Calculated properties

Calculations on a surface Al atom (bonded to 5 O, and to S of the adsorbate; 2.0 Å below the adsorbate-free surface's top heavy atom) beside intact adsorbed HexSH on amorphous Al2O3 with 7.2 OH per nm² (coverage 0.45 per nm²) with r²SCAN ΔSCF on r²SCAN+rVV10 geometries (remark: its lab check passed, but had no case like this; one small patch, and a learned potential made the glass; the surface is metastable, as it has a lower form) yield an Al 2p3/2 core-level shift with respect to the substrate line of 0.55 eV, an initial-state component of the Al 2p3/2 binding energy shift with respect to the substrate line of 0.58 eV and an Al 2p3/2 final-state shift vs. the substrate line of -0.03 eV.